Calculated properties

Ru (No. 194), defect pair of copper and off-center chlorine, each replacing one ruthenium atom,, 96-atom host supercell / DFT (r2SCAN) (remark: not checked against measurements; may include binding to the vacancy beside Cl; only an order of magnitude, with no vibrational entropy) / base-10 logarithm of the mass-action constant for pair formation at 100 °C (dilute solution, concentrations per host atom) 5.9 / base-10 logarithm of the mass-action constant for pair formation at 400 °C (dilute solution, concentrations per host atom) 3.7